{"formula": "amorphous InGaZnO₄ generated with a cooling rate of 270 K/ps", "case": "Ga atom (bonded to 4 O at 1.83 to 1.96 Å), pristine structure from quench run 3", "xc": "r2SCAN", "remark": "such values missed their lab check; a learned potential made the glass", "quadrupole coupling C_Q of ⁷¹Ga [MHz]": 20.0, "field-gradient asymmetry η": 0.30}
{"formula": "the reaction SiCl2F* → SiClF* + Cl* on Si-terminated IrSi(011) (axes b < a < c)", "xc": "rev-vdW-DF2", "remark": "not checked against measurements", "reaction energy (each species adsorbed separately) [eV]": -0.60}
{"formula": "alpha-quartz silica", "sg": "P3₂21, No. 154", "case": "oxygen-arsenic pair (Oᵢ–As_Si), charge +1, atom: Si with 4 O at 1.60 to 1.69 Å, 3.1 Å from the defect", "xc": "r2SCAN", "Bader charge of Si (ground state) [e]": 3.23, "change in the Bader charge of Si (from the perfect crystal) [e]": 0.00}
{"formula": "an isolated pair of neutral B and In atoms", "case": "lowest electronic state found, relative to the separate atoms", "xc": "scalar-relativistic r²SCAN", "remark": "not checked against measurements", "interaction energy (0.4 Å apart) [eV]": 970.8, "interaction energy (0.45 Å apart) [eV]": 717.3, "interaction energy (0.5 Å apart) [eV]": 542.6, "interaction energy (0.6 Å apart) [eV]": 313.6, "interaction energy (0.7 Å apart) [eV]": 183.0, "interaction energy (0.8 Å apart) [eV]": 110.1}
{"formula": "amorphous SiBCN with 8% H (modelled as Si28B24N54C8H10)", "case": "reaction Si-N + HF → Si-F + H-N of one molecule with one Si-N bond, at one 1.78 Å bond picked as typical, with the attacked Si bonded to 4 N, and the leaving N to 3 Si at angles of 111° and 122° to the bond, at the transition state", "xc": "r²SCAN+rVV10", "remark": "the glass is a bond-switching model", "imaginary wavenumber with the rest of the glass held still [cm-1]": 639, "distance from the attacked Si to the leaving N [Å]": 1.89, "distance from the attacked Si to the molecule's F [Å]": 2.29, "distance from the molecule's F to the transferred H [Å]": 1.12, "distance from the leaving N to the transferred H [Å]": 1.39}
{"formula": "A-type lanthanum oxide", "case": "vacancy-fluorine pair (VLa–FO), most stable geometry for each charge state", "xc": "HSE06", "remark": "the supercell may bias an open shell's anisotropy; not checked against measurements", "lowest principal value of the elastic dipole (positive if it expands the crystal) (charge -3, Fermi level at the valence band top) [eV]": 6.0, "middle principal value of the elastic dipole (positive if it expands the crystal) (charge -3, Fermi level at the valence band top) [eV]": 11.3, "highest principal value of the elastic dipole (positive if it expands the crystal) (charge -3, Fermi level at the valence band top) [eV]": 11.6}
{"formula": "aqueous cleavage of the Si-N bond of Si(NH2)3-NHSiH3 (a cluster model of silicon nitride) by acetic acid", "case": "1 M etchant, 3 more waters treated explicitly, associative channel", "xc": "PBE0-D3(BJ)/SMD//B3LYP-D4", "remark": "this method missed its lab check", "Gibbs energy of the third intermediate relative to the separated reactants (adduct, 25 °C) [kJ/mol]": -16.5, "Gibbs energy of the fourth intermediate relative to the separated reactants (adduct, 25 °C) [kJ/mol]": 27.1, "Gibbs energy of the fifth intermediate relative to the separated reactants (adduct, 25 °C) [kJ/mol]": 13.2, "Gibbs energy of the sixth transition state relative to the separated reactants (Si-N breaks, 25 °C) [kJ/mol]": 23.9, "Gibbs energy of the product complex relative to the separated reactants (25 °C) [kJ/mol]": -46.4}
{"formula": "bixbyite In2O3", "sg": "Ia-3", "case": "N on O's site, charge 0, C1 symmetry", "xc": "PBEsol at r²SCAN's lattice", "mean distance from N to 3 In neighbours (for the defect's N) [Å]": 2.166}
{"formula": "aluminum antimonide", "sg": "F4̄3m, No. 216", "case": "extrinsic-type stacking fault on the (111) plane, image separation of 46 Å", "xc": "r2SCAN", "remark": "not checked against measurements", "computed band gap narrowing [eV]": 0.027, "valence band edge relative to the perfect crystal's [eV]": 0.023, "conduction band edge relative to the perfect crystal's [eV]": -0.004}
{"formula": "a 5-atom Ni cluster on monolayer MoS2", "case": "unreacted with the surface", "xc": "rev-vdW-DF2", "remark": "the same calculation in r2SCAN+rVV10 missed its lab check", "energy of the heaped or upright form less the flat-lying form [eV]": 0.56}
{"formula": "gas-phase dissociative ionization e⁻ + ZnH(NMe2) → Zn(NMe2) + H⁺ + 2 e⁻", "xc": "ωB97M-V//ωB97X-D3(BJ)", "remark": "not checked against measurements", "thermochemical threshold energy at 0 K [eV]": 16.97}
{"formula": "gas-phase reaction Si(OMe)3(OSiMe3) → Si(OMe)3 + OSiMe3", "xc": "CCSD(T)//PBE0-D3(BJ)", "remark": "not checked against measurements", "bond dissociation enthalpy at 298 K [kJ/mol]": 609.1}
{"formula": "gaseous TaClBr3⁺", "case": "cation of: tribromochlorotantalum", "xc": "ωB97M-V//ωB97X-D3(BJ)", "ground-state spin multiplicity": 1}
{"formula": "H-covered Si(001)-2×1", "case": "band of the Si-H stretch of SiH bonded to two Si (one mode per cell) at the reacting site after the step H* + H* → H2(g) (with both atoms from the first of two neighbouring top atoms that aren't dimerised (SiH-H and SiH-H); each site atom also has an outer H), 2.4 nm² cell", "xc": "rev-vdW-DF2", "remark": "the product may have lower forms", "harmonic wavenumber [cm-1]": 2088}
{"formula": "pristine (0001) facet of Co", "case": "ordered monolayer of the phosphonic acid C12H27O3P (R-PO(OH)2 → RPO3H* + ½ H2, R = dodecyl)", "xc": "optB88-vdW on rev-vdW-DF2 geometries", "remark": "not checked against measurements; a small difference, which magnifies errors", "reaction energy per added molecule (on going from 3.17 to 3.81 per nm², negative if favourable) [eV]": -2.9, "reaction energy per added molecule (on going from 3.81 to 4.76 per nm², negative if favourable) [eV]": -3.1}
{"formula": "elementary step cyclo[C(CCH₂)CHCH(O)CHCH]* + O* -> cyclo[C(CCH)CHCH(O)CHCH]* + OH* on the Ru(101̄1) surface", "xc": "harmonic transition-state theory on RPBE//rev-vdW-DF2", "log10 of the forward rate constant in s⁻¹ (200 °C, per site at unit coverages)": -2.2, "log10 of the forward rate constant in s⁻¹ (300 °C, per site at unit coverages)": 0.4, "log10 of the forward rate constant in s⁻¹ (400 °C, per site at unit coverages)": 2.2, "log10 of the backward rate constant in s⁻¹ (300 °C, per site at unit coverages)": 2.7}